Calculations on Zr2N2O in I4/mmm, tetragonal with GGA-PBEsol (remark: without LO-TO splitting) yield a top zone-centre optical mode of 750 cm^-1.
With PET-MAD-S 1.6 (machine-learned potential), we obtain for ZrTa5Nb4 in P4/mmm, tetragonal (remark: without LO-TO splitting) a top zone-centre optical mode of 169 cm^-1.
With GGA-PBEsol, we obtain for TaTi2O6 in P4_2/mnm, tetragonal (remark: without LO-TO splitting) a top zone-centre optical mode of 725 cm^-1.
Calculations on TiTaCo2 in P4/mmm, tetragonal with GGA-PBEsol (remark: without LO-TO splitting) yield a top zone-centre optical mode of 282 cm^-1.
With PET-MAD-S 1.6 (machine-learned potential), we obtain for BaLaS2F in P4/nmm (remark: without LO-TO splitting) a top zone-centre optical mode of 369 cm^-1.
Calculations on HfNb4N5 in I4/m with GGA-PBEsol (remark: without LO-TO splitting) yield a top zone-centre optical mode of 657 cm^-1.
With PET-OMAD-S (machine-learned potential), we obtain for RbCuTe3 in C2/c, monoclinic (remark: doubtful: it relaxed to a cell whose proportions differ from the given one's by over 8%; without LO-TO splitting) a top zone-centre optical mode of 181 cm^-1.
With GGA-PBEsol, we obtain for BaVNiAs2 in I-4m2, tetragonal (remark: without LO-TO splitting) a top zone-centre optical mode of 320 cm^-1.
With GGA-PBEsol, we obtain for ScZrIrAg in F-43m (remark: without LO-TO splitting) a top zone-centre optical mode of 230 cm^-1.
With PET-OMat-S (machine-learned potential), we obtain for Ba2HgAsSb in P21/m (remark: without LO-TO splitting) a top zone-centre optical mode of 188 cm^-1.
Calculations on InGa2Al2P5 in Cm, monoclinic with GGA-PBEsol (remark: without LO-TO splitting) yield a top zone-centre optical mode of 439 cm^-1.
With GGA-PBEsol, we obtain for FeCo4 in P-3m1, trigonal (remark: without LO-TO splitting) a top zone-centre optical mode of 296 cm^-1.
Calculations on Ni2AgCu5 in Pmm2, orthorhombic with EAM (force field) (remark: without LO-TO splitting) yield a top zone-centre optical mode of 276 cm^-1.
Calculations on RbSrCl3 in Pnma, orthorhombic with PET-OMat-S (machine-learned potential) (remark: without LO-TO splitting) yield a top zone-centre optical mode of 224 cm^-1.
With PET-OMat-S (machine-learned potential), we obtain for CrMnRuSb in F-43m, cubic (remark: without LO-TO splitting) a top zone-centre optical mode of 223 cm^-1.
Calculations on Pt3AuZn4 in P4/mmm, tetragonal with SevenNet-l3i5 (machine-learned potential) (remark: without LO-TO splitting) yield a top zone-centre optical mode of 206 cm^-1.
With MACE-MPA-0 (machine-learned potential), we obtain for CuInSn in P4_2/mmc, tetragonal (remark: without LO-TO splitting) a top zone-centre optical mode of 132 cm^-1.
Calculations on Nb2Ir2In in P4/mbm with PET-OMat-S (machine-learned potential) (remark: without LO-TO splitting) yield a top zone-centre optical mode of 256 cm^-1.
With GGA-PBEsol, we obtain for CaAg2Zn2 in I4/mmm, tetragonal (remark: without LO-TO splitting) a top zone-centre optical mode of 217 cm^-1.
With MACE-MPA-0 (machine-learned potential), we obtain for LaCoBN in P4/nmm, tetragonal (remark: without LO-TO splitting) a top zone-centre optical mode of 837 cm^-1.
With GGA-PBEsol, we obtain for La6PtSe5 in C2/m (remark: without LO-TO splitting) a top zone-centre optical mode of 179 cm^-1.
Calculations on LaMn2GeSi in I4mm, tetragonal with r²SCAN (remark: doubtful; without LO-TO splitting) yield a top zone-centre optical mode of 297 cm^-1.
Calculations on Mn3Si (trimanganese silicide) in Pmmn, orthorhombic with GGA-PBEsol (remark: doubtful; without LO-TO splitting) yield a top zone-centre optical mode of 403 cm^-1.
With MACE-MPA-0 (machine-learned potential), we obtain for Hf2ZrTiN2 in Amm2, orthorhombic (remark: without LO-TO splitting) a top zone-centre optical mode of 505 cm^-1.
Calculations on Cs2AsF5 in I4mm with SevenNet-0+D3(BJ) (machine-learned potential) (remark: without LO-TO splitting) yield a top zone-centre optical mode of 557 cm^-1.
Calculations on Zr4PtGa in I422, tetragonal with GGA-PBEsol (remark: without LO-TO splitting) yield a top zone-centre optical mode of 244 cm^-1.
With MACE-MPA-0 (machine-learned potential), we obtain for BaMgPdAl in R3m, rhombohedral (remark: without LO-TO splitting) a top zone-centre optical mode of 280 cm^-1.
With GGA-PBEsol, we obtain for MgPtSn in P-62m, hexagonal (remark: without LO-TO splitting) a top zone-centre optical mode of 252 cm^-1.
Calculations on HfNb2Mo in P4/mmm with PET-MAD-S 1.6 (machine-learned potential) (remark: without LO-TO splitting) yield a top zone-centre optical mode of 215 cm^-1.
With GGA-PBEsol, we obtain for Sc4Ir2Rh in R-3m (remark: without LO-TO splitting) a top zone-centre optical mode of 276 cm^-1.
Calculations on Pt6Ge3Si in Amm2 with GGA-PBEsol (remark: without LO-TO splitting) yield a top zone-centre optical mode of 347 cm^-1.
With GGA-PBEsol, we obtain for TaPt2Si3 in Pmc2_1, orthorhombic (remark: without LO-TO splitting) a top zone-centre optical mode of 428 cm^-1.